Simulation summary

With r²SCAN, we obtain for the (110) facet of Ti<sub>3</sub>VFe<sub>4</sub> (P4/mmm) (t<sub>film</sub> = 8.2 Å) (remark: doubtful: it includes the strain energy of another functional's geometry) a surface energy of 2.5 J/m2.